First-principles data

Task: estimate the ωB97M-V//ωB97X-D3(BJ) result for the insertion SiCl(CH3)3(g) + SiH2(g) → CH3SiH2SiCl(CH3)CH3(g) (remark: this method missed its lab check on activation energies).
Answer: singlet TS enthalpy relative to isolated reactants (T = 298 K) 34.8 kJ/mol

Task: estimate the PBE0-D3(BJ)//ωB97X-D3(BJ) result for the gas-phase protolysis Ru(C2H5)Cp(CO)2 + N2H4 → Ru(NH2NH)(C2H5)(CO)2 + CpH (remark: the same calculation in ωB97M-V missed its lab check on activation energies; the saddle lies below the separated products; part of the path wasn't followed, so the barrier may be higher).
Answer: singlet TS enthalpy relative to isolated reactants (T = 298 K) 86.5 kJ/mol

Q: What does ωB97M-V//ωB97X-D3(BJ) give for the gas-phase ligand-exchange reaction SiH2Cl2 + Zn(C2H5)2 → SiHCl2CH2CH3 + ZnH(C2H5) (remark: not checked against measurements)?
A: The singlet TS enthalpy relative to isolated reactants (T = 298 K) is 98.9 kJ/mol.

Task: estimate the r2SCAN-D4//PBE0-D3(BJ) result for the gas-phase reaction In(NHtBu)3 → In(NH2)(NHtBu)2 + Me2C=CH2 (remark: not checked against measurements).
Answer: ΔH‡ (298 K), one step 244.9 kJ/mol

Task: estimate the PW6B95-D3(BJ)//ωB97X-D3(BJ) result for the bimolecular oxidative-addition reaction between Co(CO)2(NO)(g) and CH3OH(g) producing CoH(CH3O)(CO)2(NO)(g) (remark: the same calculation in ωB97M-V missed its lab check on activation energies; spin-contaminated).
Answer: singlet TS enthalpy relative to isolated reactants (T = 298 K) 140.8 kJ/mol

Task: estimate the CCSD(T)//PBE0-D3(BJ) result for the gas-phase reaction SiH3N(CH3)2 → SiHN(CH3)2 + H2 (remark: the same calculation in ωB97M-V missed its lab check on main-group barriers).
Answer: enthalpy of activation at 298 K for a single step 256.2 kJ/mol

Task: estimate the optB88-vdW//PBE0-D3(BJ) result for the gas-phase reaction SiBr3CH3 → SiBr2CH2 + HBr (remark: the same calculation in ωB97M-V missed its lab check on main-group barriers; the saddle lies below the separated products).
Answer: enthalpy of activation at 298 K for a single step 285.3 kJ/mol

Q: What does r2SCAN-D4//PBE0-D3(BJ) give for the gas-phase reaction Co(MeCp)(cod) + NH3 → Co(NH2)(cod) + MeCpH (cod: 1,5-cyclooctadiene) (remark: not checked against measurements; the saddle lies below the separated products; the products need a change of spin; the barrier from the reactants' complex may be much higher)?
A: The ΔH‡ (298 K), one step, relative to separated reactants is 195.1 kJ/mol.

Task: estimate the r2SCAN-D4//ωB97X-D3(BJ) result for the gas-phase reaction MoOCl4 + Si(OOH)(OSiH3)3 → MoO(OOSi(OSiH3)3)Cl3 + HCl (second reactant: a molecular model of a hydroperoxide; surface modeled: silica) (remark: not checked against measurements).
Answer: singlet TS enthalpy relative to isolated reactants (T = 298 K) -4.3 kJ/mol

Task: estimate the ωB97M-V//ωB97X-D3(BJ) result for the gas-phase abstraction Pt(CH3)3Cp + H → Pt(CH2)(CH3)2Cp + H2 (remark: this method missed its lab check on activation energies).
Answer: activation enthalpy ΔH‡ at 298 K for the doublet pathway from isolated reactants 27.8 kJ/mol

Q: What does ωB97M-V//ωB97X-D3(BJ) give for the gas-phase protolysis Ir(acac)(CO)2 + H2O2 → Ir(OOH)(CO)2 + Hacac (Hacac: acetylacetone (enol), acac: acetylacetonate) (remark: this method missed its lab check on activation energies; the saddle lies below the separated products; part of the path wasn't followed, so the barrier may be higher)?
A: The singlet TS enthalpy relative to isolated reactants (T = 298 K) is 37.7 kJ/mol.

Q: What does CCSD(T)//PBE0-D3(BJ) give for the gas-phase reaction Ir(allyl)(chd) + NH3 → Ir(NH2)(chd) + propene (chd: 1,3-cyclohexadiene) (remark: not checked against measurements; the barrier from the reactants' complex may be much higher)?
A: The ΔH‡ (298 K), one step, relative to separated reactants is 69.1 kJ/mol.

Task: estimate the PBE0-D3(BJ)//ωB97X-D3(BJ) result for the gas-phase protolysis MoCp(CO)2(NO) + HI → MoI(CO)2(NO) + CpH (remark: the same calculation in ωB97M-V missed its lab check on activation energies; the saddle lies below the separated products).
Answer: singlet TS enthalpy relative to isolated reactants (T = 298 K) 79.1 kJ/mol

Task: estimate the PBE0-D3(BJ)//ωB97X-D3(BJ) result for the gas-phase ligand-exchange reaction AlCl3 + SiH(CH3)3 → AlHCl2 + SiCl(CH3)3 (remark: not checked against measurements; the saddle lies below the separated products).
Answer: singlet TS enthalpy relative to isolated reactants (T = 298 K) 28.0 kJ/mol

Q: What does PBE0-D3(BJ) give for the gas-phase reaction SiMe3(NHSiMe3) + H2O → SiMe3(OH) + SiMe3(NH2) (remark: not checked against measurements; the barrier from the reactants' complex may be much higher)?
A: The ΔH‡ (298 K), one step, relative to separated reactants is 104.1 kJ/mol and the entropy change from separated reactants to the transition state of one step (298 K, 1 bar) is -165 J/(mol K).

Q: What does PBE0-D3(BJ)//ωB97X-D3(BJ) give for the bimolecular oxidative-addition reaction between PtCl2(CO)(g) and NH3(g) producing PtH(NH2)Cl2(CO)(g) (remark: the same calculation in ωB97M-V missed its lab check on activation energies)?
A: The singlet TS enthalpy relative to isolated reactants (T = 298 K) is 40.8 kJ/mol.

Task: estimate the CCSD(T)//PBE0-D3(BJ) result for the gas-phase reaction PH2(OH) → PH + H2O (remark: not checked against measurements; the products need a change of spin).
Answer: ΔH‡ (298 K), one step 271.8 kJ/mol

Task: estimate the PW6B95-D3(BJ)//ωB97X-D3(BJ) result for the vapor-phase conversion of InCl3 and CH3 into InCl2 and CH3Cl by an abstraction mechanism (remark: the same calculation in ωB97M-V missed its lab check on activation energies).
Answer: activation enthalpy ΔH‡ at 298 K for the doublet pathway from isolated reactants 36.6 kJ/mol

Task: estimate the r2SCAN-D4//PBE0-D3(BJ) result for the gas-phase reaction GeF4 + NH3 → GeF3(NH2) + HF (remark: not checked against measurements; the barrier from the reactants' complex may be much higher).
Answer: ΔH‡ (298 K), one step, relative to separated reactants 25.1 kJ/mol

Q: What does PW6B95-D3(BJ)//ωB97X-D3(BJ) give for the gas-phase reaction Hf(CH3)2Cp2 + Si(OH)(OSiH3)3 → Hf(OSi(OSiH3)3)(CH3)2Cp + CpH (second reactant: a molecular model of a lone silanol; surface modeled: silica) (remark: not checked against measurements; part of the path wasn't followed, so the barrier may be higher)?
A: The singlet TS enthalpy relative to isolated reactants (T = 298 K) is 54.8 kJ/mol.

Q: What does r2SCAN-D4//PBE0-D3(BJ) give for the gas-phase reaction Ga(NEtMe)3 + HF → GaF(NEtMe)2 + HNEtMe (remark: not checked against measurements; the reactants first form a complex; the barrier from the reactants' complex may be much higher)?
A: The ΔH‡ (298 K), one step, relative to separated reactants is -57.4 kJ/mol.

Task: estimate the r2SCAN-D4//PBE0-D3(BJ) result for the gas-phase reaction SiCl3CH2CHCH2 → CH2CHCH2Cl + SiCl2 (remark: the same calculation in ωB97M-V missed its lab check on main-group barriers; the saddle lies below the separated products).
Answer: enthalpy of activation at 298 K for a single step 313.5 kJ/mol

Task: estimate the RPBE//PBE0-D3(BJ) result for the gas-phase reaction Si(CH3)3(OC(CH3)(CHC(CH3)(O))) → Hacac + Si(CH2)(CH3)2 (Hacac: acetylacetone (enol)) (remark: the same calculation in ωB97M-V missed its lab check on main-group barriers).
Answer: enthalpy of activation at 298 K for a single step 269.6 kJ/mol

Task: estimate the PBE0-D3(BJ)//ωB97X-D3(BJ) result for the gas-phase addition Nb((CH3)3CN)(N(CH3)2)3 + H2 → NbH((CH3)3CNH)(N(CH3)2)3 (remark: not checked against measurements).
Answer: singlet TS enthalpy relative to isolated reactants (T = 298 K) 116.8 kJ/mol

Q: What does PBE0-D3(BJ)//ωB97X-D3(BJ) give for the addition MoO2F2(g) + N2H4(g) → MoO(NH2NH)(OH)F2(g) (remark: not checked against measurements)?
A: The singlet TS enthalpy relative to isolated reactants (T = 298 K) is 44.9 kJ/mol.

Task: estimate the PBE0-D3(BJ)//ωB97M-V result for the gas-phase reaction MoO(OiPr)4 → Mo(O)H(OiPr)3 + Me2CO (remark: not checked against measurements).
Answer: ΔH‡ (298 K), one step 168.4 kJ/mol

Q: What does ωB97M(2)//PBE0-D3(BJ) give for the gas-phase reaction P(NEt2)3 + H2O → P(NEt2)2(OH) + HNEt2 (remark: not checked against measurements; the barrier from the reactants' complex may be much higher)?
A: The ΔH‡ (298 K), one step, relative to separated reactants is 127.7 kJ/mol.

Q: What does PBE0-D3(BJ)//ωB97X-D3(BJ) give for the silylation channel of the gas-phase WBr5 + Si2H6 reaction leading to W(SiH3)Br4 + SiH3Br (remark: not checked against measurements; strong spin-orbit coupling is left out)?
A: The activation enthalpy ΔH‡ at 298 K for the doublet pathway from isolated reactants is 99.5 kJ/mol.

Task: estimate the CCSD(T)//PBE0-D3(BJ) result for the gas-phase reaction Zr(NHMe)(NMe2)3 → ZrH(NMe2)3 + HN=CH2 (remark: not checked against measurements; the saddle lies below the separated products).
Answer: ΔH‡ (298 K), one step 168.5 kJ/mol

Q: What does PBE0-D3(BJ) give for the gas-phase reaction AlH3(NEtMe2) + NH3 → AlH2(NH2)(NEtMe2) + H2 (remark: not checked against measurements; the barrier from the reactants' complex may be much higher)?
A: The ΔH‡ (298 K), one step, relative to separated reactants is 61.7 kJ/mol and the entropy change from separated reactants to the transition state of one step (298 K, 1 bar) is -152 J/(mol K).

Task: estimate the ωB97M-V//PBE0-D3(BJ) result for the gas-phase reaction SeEt2 + H2O → SeEt(OH) + C2H6 (remark: not checked against measurements; the barrier from the reactants' complex may be much higher).
Answer: ΔH‡ (298 K), one step, relative to separated reactants 356.0 kJ/mol, one-step Gibbs activation energy at 298 K and 1 bar with respect to the free reactants 397 kJ/mol, one-step Gibbs activation energy at 500 K and 1 bar with respect to the free reactants 425 kJ/mol and one-step Gibbs activation energy at 700 K and 1 bar with respect to the free reactants 452 kJ/mol

Q: What does ωB97M(2)//PBE0-D3(BJ) give for the gas-phase reaction Si(NHtBu)(OMe)3 → Si(NH2)(OMe)3 + Me2C=CH2 (remark: not checked against measurements)?
A: The ΔH‡ (298 K), one step is 301.3 kJ/mol.